DFT results

- BaMg2AuZn in I4mm, tetragonal: DFT (PBEsol) average DOS within approximately ±0.2 eV of the Fermi level 0.678 states/eV per atom
- HfNbTi2O8(010) slab in Cmmm, orthorhombic, slab thickness = 10.0 Å: AM05 average DOS within approximately ±0.2 eV of the Fermi level 0.432 states/eV per atom, spin polarisation of the electronic states near the Fermi level 42.60 %, largest atomic spin magnetic moment 0.616 μB